Calculated properties

When O at a substitutional site complexed with Be at a substitutional site in diamond (C) (net spin 0 μB at charge 0 and 1 μB at charge -1) is calculated with HISS (remark: such values missed their lab check), the reorganisation energy λ for q = 0, starting at the q = -1 equilibrium geometry is 0.81 eV, the HR factor, q = 0, starting at the q = -1 geometry is 11, the ħΩ (charge 0, 0/-1 configuration coordinate) is 73 meV, the reorganisation energy λ for q = -1, starting at the q = 0 equilibrium geometry is 1.80 eV, the HR factor, q = -1, starting at the q = 0 geometry is 21 and the ħΩ (charge -1, 0/-1 configuration coordinate) is 85 meV.

We ran HISS on a F-on-O substitution in monoclinic ZrO2 (on the O site with 3 Zr neighbours at a mean 2.09 Å, net spin 0 μB at charge +1 and 1 μB at charge 0) (remark: from an extrapolated curve; such values missed their lab check) and found that its reorganisation energy λ for q = 0, starting at the q = +1 equilibrium geometry is 0.78 eV and its HR factor, q = 0, starting at the q = +1 geometry is 15.

We ran DD-r2SCAN on a Be-on-B substitution in h-BN (net spin 1 μB at charge 0 and 0 μB at charge -1) (remark: such values missed their lab check) and found that its reorganisation energy λ for q = 0, starting at the q = -1 equilibrium geometry is 0.42 eV, its HR factor, q = 0, starting at the q = -1 geometry is 3.1, its ħΩ (charge 0, 0/-1 configuration coordinate) is 119 meV, its reorganisation energy λ for q = -1, starting at the q = 0 equilibrium geometry is 0.51 eV, its HR factor, q = -1, starting at the q = 0 geometry is 3.5 and its ħΩ (charge -1, 0/-1 configuration coordinate) is 137 meV.

We ran DFT-HSE06 on S on O's site next to a vacancy of O in β-Ga2O3 (C2/m) (on the O site with 3 Ga neighbours at a mean 1.91 Å and the O site with 4 Ga neighbours at a mean 2.01 Å, net spin 0 μB at charge +2 and 1 μB at charge +1, in a metastable form at charge +1) (remark: one charge is never the lowest (negative U); such values missed their lab check) and found that its reorganisation energy λ for q = +2, starting at the q = +1 equilibrium geometry is 1.01 eV, its HR factor, q = +2, starting at the q = +1 geometry is 29, its ħΩ (charge +2, +2/+1 configuration coordinate) is 29 meV and its ħΩ (charge +1, +2/+1 configuration coordinate) is 21 meV.

We ran DFT-HSE06 on a missing Si atom complexed with a Ge-on-Si substitution in 4H-SiC (No. 186) (on the quasi-cubic site of Si and the quasi-cubic site of Si, net spin 2 μB at charge -2 and 1 μB at charge -3) (remark: the spin is unsure; the pair isn't bound at some charges; such values missed their lab check) and found that its reorganisation energy λ for q = -2, starting at the q = -3 equilibrium geometry is 0.33 eV, its HR factor, q = -2, starting at the q = -3 geometry is 4.4, its ħΩ (charge -2, -2/-3 configuration coordinate) is 64 meV, its reorganisation energy λ for q = -3, starting at the q = -2 equilibrium geometry is 0.35 eV, its HR factor, q = -3, starting at the q = -2 geometry is 4.6 and its ħΩ (charge -3, -2/-3 configuration coordinate) is 69 meV.

When an Os-on-Al substitution in w-AlN (net spin 0 μB at charge +1 and 1 μB at charge 0) is calculated with DD-r2SCAN (remark: such values missed their lab check), the reorganisation energy λ for q = +1, starting at the q = 0 equilibrium geometry is 0.83 eV, the HR factor, q = +1, starting at the q = 0 geometry is 14, the ħΩ (charge +1, +1/0 configuration coordinate) is 52 meV, the reorganisation energy λ for q = 0, starting at the q = +1 equilibrium geometry is 0.80 eV, the HR factor, q = 0, starting at the q = +1 geometry is 14 and the ħΩ (charge 0, +1/0 configuration coordinate) is 50 meV.

We ran HISS on Ca on Ga's site next to Cd on Ga's site in wurtzite GaN (P63mc) (net spin 1 μB at charge -1 and 0 μB at charge -2, in a metastable form at charge -2) (remark: the pair isn't bound at some charges; such values missed their lab check) and found that its reorganisation energy λ for q = -1, starting at the q = -2 equilibrium geometry is 0.63 eV, its HR factor, q = -1, starting at the q = -2 geometry is 18, its ħΩ (charge -1, -1/-2 configuration coordinate) is 30 meV, its reorganisation energy λ for q = -2, starting at the q = -1 equilibrium geometry is 0.67 eV, its HR factor, q = -2, starting at the q = -1 geometry is 18 and its ħΩ (charge -2, -1/-2 configuration coordinate) is 32 meV.

When F on O's site in rutile TiO2 (P42/mnm) (net spin 0 μB at charge +1 and 1 μB at charge 0) is calculated with HISS (remark: depends on the cell's size; such values missed their lab check), the reorganisation energy λ for q = +1, starting at the q = 0 equilibrium geometry is 1.24 eV, the HR factor, q = +1, starting at the q = 0 geometry is 22, the ħΩ (charge +1, +1/0 configuration coordinate) is 51 meV and the ħΩ (charge 0, +1/0 configuration coordinate) is 48 meV.

We ran DD-r2SCAN on the F interstitial complexed with a C-on-Si substitution in alpha-quartz SiO2 (net spin 1 μB at charge -2 and 0 μB at charge -3) (remark: it has rearranged away from the named sites; a lower electronic state was found; the pair isn't bound at some charges; an unsure charge correction; such values missed their lab check) and found that its reorganisation energy λ for q = -2, starting at the q = -3 equilibrium geometry is 4.06 eV and its reorganisation energy λ for q = -3, starting at the q = -2 equilibrium geometry is 3.58 eV.

We ran DD-r2SCAN on Nb on Al's site in alpha-Al2O3 (R-3c) (net spin 0 μB at charge +2 and 1 μB at charge +1) (remark: such values missed their lab check) and found that its reorganisation energy λ for q = +2, starting at the q = +1 equilibrium geometry is 1.29 eV, its HR factor, q = +2, starting at the q = +1 geometry is 15, its ħΩ (charge +2, +2/+1 configuration coordinate) is 76 meV, its reorganisation energy λ for q = +1, starting at the q = +2 equilibrium geometry is 1.32 eV, its HR factor, q = +1, starting at the q = +2 geometry is 16 and its ħΩ (charge +1, +2/+1 configuration coordinate) is 75 meV.

When a P-on-Si substitution complexed with a P-on-Si substitution in beta-Si3N4 (No. 176) (net spin 1 μB at charge +1 and 0 μB at charge 0, in a metastable form at charge +1) is calculated with DD-r2SCAN (remark: it has rearranged away from the named sites; one charge is never the lowest (negative U); such values missed their lab check), the reorganisation energy λ for q = +1, starting at the q = 0 equilibrium geometry is 1.33 eV, the HR factor, q = +1, starting at the q = 0 geometry is 27, the ħΩ (charge +1, +1/0 configuration coordinate) is 44 meV, the reorganisation energy λ for q = 0, starting at the q = +1 equilibrium geometry is 1.61 eV, the HR factor, q = 0, starting at the q = +1 geometry is 29 and the ħΩ (charge 0, +1/0 configuration coordinate) is 51 meV.

When a Cu-on-Ge substitution in rutile GeO2 (net spin 4 μB at charge +1 and 3 μB at charge 0) is calculated with DFT-HSE06 (remark: from an extrapolated curve; such values missed their lab check), the reorganisation energy λ for q = +1, starting at the q = 0 equilibrium geometry is 0.97 eV and the HR factor, q = +1, starting at the q = 0 geometry is 22.